Calculated properties

Compound, Symmetry, Case, Method, Remark, Work function [eV], expt.
CoFe, P-6m2, "(11-20) surface, 7.5 Å film", DFT-PBE, -, 4.1, -
Pt3HfS3Te4Se, -, isolated sheet, WC, -, 4.6, -
(100)-oriented FeMnCaP2 surface, I-4m2, slab thickness = 5.7 Å, DFT-PBEsol, doubtful, 4.1, -
(001)-oriented BiGa surface, P4/nmm, slab thickness = 4.7 Å, DFT-PBEsol, -, 4.7, -
(010)-oriented WHfO4 surface, Cmmm, slab thickness = 10.4 Å, DFT-PBEsol, -, 3.4, -
(110)-oriented Cr2Nb2CN surface, P4mm, slab thickness = 4.3 Å, DFT-PBE, doubtful, 3.8, -
(10-10)-oriented TaN surface, P6_3/mmc, slab thickness = 7.5 Å, DFT-PBEsol, -, 4.4, "TaN (phase not stated): work function = 4.3 eV (film, approximate, gate metal)"
MnPt3, -, "(111) film, about 9 Å thick, with Ta for the outermost Mn", DFT-PBEsol, -, 5.6, -
Bi3Se4, R-3m, "sheet, 1 layer", PBE+D4, -, 4.5, -
(11-20)-oriented hexagonal close-packed Ru surface, -, slab thickness = 4.1 Å, DFT-PBEsol, -, 4.2, Ru (P63/mmc): work function = 4.6 eV (metallic Ru on electrode surface)
(100)-oriented LaLiSb2 surface, P4/nmm, slab thickness = 4.3 Å, vdW-DF-cx, -, 3.7, -
Fe2PCl, P4mm, "isolated sheet, 1 layer thick", r2SCAN+rVV10, doubtful, 3.6, -
(001)-oriented TiHfN2 surface, Pmmn, slab thickness = 12.5 Å, r2SCAN+SOC, -, 3.7, -
HfCoNiSi2, I-4m2, "(100) surface, 7.5 Å film", DFT-PBE, -, 4.4, -
NbTaPdS6, Cm, "isolated sheet, 1 layer thick", PBE+D3(BJ), -, 5.5, -
(001)-oriented MoSi2-type AlAu2 surface, -, slab thickness = 13.1 Å, DFT (r2SCAN), -, 4.8, -
RuNiGe2, Pmn21, "(010) surface, 17.0 Å film", DFT-PBEsol, -, 4.4, -
(001)-oriented Pd4Se surface, P-42_1c, slab thickness = 8.5 Å, DFT (LDA), -, 5.1, -
ScAsSe2Te, R3m, "isolated sheet, 3L", PBE+D3(BJ), doubtful, 6.3, -
ScLa3, -, "thin film exposing the (0001) face, ≈8-Å-thick layer", AM05, -, 3.2, -
(110)-oriented CdO surface, Fm-3m, slab thickness = 8.3 Å, DFT-PBEsol, -, 4.9, -
(11-20)-oriented WTiN surface, P3m1, slab thickness = 7.5 Å, DFT-PBE, -, 3.6, -
(100)-oriented W2NbSi6 surface, C2/m, slab thickness = 12.0 Å, DFT-PBE, -, 4.3, -
(11-20)-oriented WNbCN surface, P3m1, slab thickness = 5.9 Å, DFT-PBE, -, 4.3, -
TiO2, -, "(110) film, about 10 Å thick, with Se for the outermost O", DFT (LDA), -, 5.6, -
(11-20)-oriented InCuO2 surface, P3m1, slab thickness = 8.6 Å, revPBE, -, 4.5, -
SnTaZrS6, Cm, "isolated sheet, 1 layer thick", DFT (LDA), -, 5.9, -
MnS2, Pa-3, "(001) surface, 5.5 Å film", DFT-PBE, -, 4.6, -
(010)-oriented C54 TiSi2 surface, -, slab thickness = 8.3 Å, DFT-PBE, -, 4.5, TiSi2 (Fddd): work function = 4 eV
WTa2N3, -, "thin film exposing the (10-10) face, thickness ≈ 9 Å, indices referred to the ordered cell", DFT-PBE, -, 4.6, -
Pd2Co3NiO6, C2/m, "(100) surface, 21.4 Å film", optB86b-vdW, -, 5.3, -
(11-20)-oriented CoRh surface, P-6m2, slab thickness = 6.6 Å, DFT-PBE, -, 4.4, -